| Compound | Symmetry | Case | Method | Remark | Result |
|---|---|---|---|---|---|
| tetragonal SnPb3Se4 | No. 123 | +2.4% uniaxial deformation along [110] | PET-OMat-S (machine-learned potential) | - | E_strained − E_unstrained 4.970 meV per atom; uniaxial stress (tension positive) 2.153 GPa |
| CuPt-ordered In0.5Al0.5P | No. 160 | -1.2% (0001) biaxial strain | GFN1-xTB (tight binding) | - | E_strained − E_unstrained 2.924 meV per atom; mean in-plane stress σ_∥ (positive = tensile) -1.666 GPa |
| Tl-2201 (CuBa2Tl2O6) | No. 139 | -1.5% (100) biaxial strain | DFT (PBE) | - | E_strained − E_unstrained 3.433 meV per atom; mean in-plane stress σ_∥ (positive = tensile) -2.039 GPa |
| rhombohedral Ge9Si5 | No. 160 | -1.6% (0001) biaxial strain | DFT (PBE) | - | E_strained − E_unstrained 6.553 meV per atom; mean in-plane stress σ_∥ (positive = tensile) -2.997 GPa |
| tetragonal Cu2Co | No. 139 | +1% (110) biaxial strain | MEAM (force field) | - | E_strained − E_unstrained 1.462 meV per atom; mean in-plane stress σ_∥ (positive = tensile) 1.916 GPa |
| β-quartz SiO2 | - | uniaxial strain ∥ [0001]: -2.25%, transverse dimensions constant | DFT (PBE) | doubtful | E_strained − E_unstrained 4.313 meV per atom |
| YScN2 | C2/m | +1.6% uniaxial strain along [100], other dimensions held | DFT (PBEsol) | - | E_strained − E_unstrained 3.550 meV per atom; uniaxial stress (tension positive) 5.758 GPa |
| InGaN2 | P3m1 | -2.4% biaxial strain in the (0001) plane | GFN1-xTB (tight binding) | - | E_strained − E_unstrained 8.919 meV per atom; mean in-plane stress σ_∥ (positive = tensile) -4.161 GPa |
| orthorhombic Sn2GaY2As | No. 38 | uniaxial strain ∥ [100]: -2.4%, transverse dimensions constant | MACE-MPA-0 (machine-learned potential) | - | E_strained − E_unstrained 4.940 meV per atom; uniaxial stress (tension positive) -2.846 GPa |
| trigonal ordered Ga0.5Al0.5N | No. 156 | -1.5% uniaxial deformation along [0001] | DFT (PBE) | - | E_strained − E_unstrained 2.662 meV per atom; uniaxial stress (tension positive) -4.965 GPa |
| Al2NCl | - | sheet, +3% biaxial strain in its plane | DFT (PBE) | - | E_strained − E_unstrained 11.04 meV per atom; average in-plane stress (tensile positive) 1.590 N/m |
| GaSe | - | 2D form, uniaxial strain ε_xx = +1.6%, x ∥ shortest lattice vector | DFT (PBEsol) | - | E_strained − E_unstrained 1.511 meV per atom; uniaxial stress (tension positive) 1.079 N/m |
| trigonal Zn3CdMg2O6 | No. 156 | +1% (0001) biaxial strain | MACE-MPA-0 (machine-learned potential) | - | E_strained − E_unstrained 1.301 meV per atom; mean in-plane stress σ_∥ (positive = tensile) 1.577 GPa |
| 10H-SiC | No. 156 | -2.4% uniaxial deformation along [0001] | GFN1-xTB (tight binding) | - | E_strained − E_unstrained 8.905 meV per atom; uniaxial stress (tension positive) -10.57 GPa |
| hexagonal YCs2AsSe | No. 187 | +2.4% uniaxial deformation along [11-20] | DFT (PBE) | - | E_strained − E_unstrained 0.130 meV per atom; uniaxial stress (tension positive) 0.063 GPa |
| LiMg2 | P-3m1 | +2.25% uniaxial strain along [11-20], other dimensions held | PET-OMat-S (machine-learned potential) | - | E_strained − E_unstrained 1.519 meV per atom; uniaxial stress (tension positive) 0.940 GPa |
| tetragonal Hf2Ba2O5S | No. 139 | -2.25% uniaxial deformation along [110] | SevenNet-0 (machine-learned potential) | - | E_strained − E_unstrained 6.031 meV per atom; uniaxial stress (tension positive) -5.374 GPa |
| trigonal In3NiPd | No. 156 | +1.5% uniaxial deformation along [0001] | DFT (PBE) | doubtful | E_strained − E_unstrained 1.800 meV per atom |
| trigonal Zn2MgO3 | No. 156 | +1.5% biaxial strain parallel to (10-10), zero out-of-plane strain | PET-OMat-S (machine-learned potential) | - | E_strained − E_unstrained 4.592 meV per atom; mean in-plane stress σ_∥ (positive = tensile) 3.884 GPa |
| rhombohedral SnGeSb2Te5 | No. 160 | -3.6% (0001) biaxial strain | r2SCAN+rVV10 | - | E_strained − E_unstrained 20.03 meV per atom; mean in-plane stress σ_∥ (positive = tensile) -2.699 GPa |
| ZnS | P63mc | +0.75% uniaxial strain along [0001] | DFT (PBEsol) | - | E_strained − E_unstrained 0.311 meV per atom; uniaxial stress (tension positive) 0.893 GPa |
| Ge5C | P-62m | +2% biaxial strain in the (0001) plane, other dimensions held | PET-MAD-S 1.6 (machine-learned potential) | - | E_strained − E_unstrained 9.673 meV per atom; mean in-plane stress σ_∥ (positive = tensile) 3.963 GPa |
| tetragonal ordered Ba0.5Sr0.5HfO3 | No. 123 | -1.2% uniaxial deformation along [001] | DFT (PBEsol) | - | E_strained − E_unstrained 2.291 meV per atom; uniaxial stress (tension positive) -4.232 GPa |
| monoclinic Ni2FeTi2Zr | No. 11 | +1% (001) biaxial strain | PET-OMAD-S (machine-learned potential) | - | E_strained − E_unstrained 1.833 meV per atom; mean in-plane stress σ_∥ (positive = tensile) 2.048 GPa |